{"formula": "theta-Al2O3", "case": "vacancy-Hf pair (V_O–Hf_Al), q = 0, S = 1/2, Al site (6 O neighbors, d_avg = 1.93 Å) and O site (3 Al neighbors, d_avg = 1.79 Å), near-Cs symmetry", "xc": "r2SCAN on HSE06 geometries", "total spin population on the Al atoms [electrons]": 0.29, "total spin population on the Hf atoms [electrons]": 0.48, "total spin population on the O atoms [electrons]": 0.24}
{"formula": "AlN", "case": "Zn-Ga pair (Zn_Al–Ga_Al), charge state 0, total spin 1/2, point group approx. Cs", "xc": "DD-PBE0 on HSE06 geometries", "total spin population on the Al atoms [electrons]": 0.00, "total spin population on the Ga atoms [electrons]": 0.00, "total spin population on the N atoms [electrons]": 0.95, "total spin population on the Zn atoms [electrons]": 0.05}